Computed values

crystal	symmetry	method	result
Ba2SrGe12O27	C2	HSE06 hybrid DFT	calculated minimum direct band gap 5.20 eV; calculated E_gap with SO coupling 5.20 eV
BiNiIO6	P-31c	HSE06 hybrid DFT	calculated minimum direct band gap 3.20 eV; calculated E_gap with SO coupling 2.83 eV
K3TaPoSe3	R3m	HSE06 hybrid DFT	calculated minimum direct band gap 2.63 eV; calculated E_gap with SO coupling 2.17 eV; calculated minimum direct band gap with spin-orbit coupling 2.17 eV
Sr7CaIr2O12	R32	HSE06 hybrid DFT	calculated minimum direct band gap 1.42 eV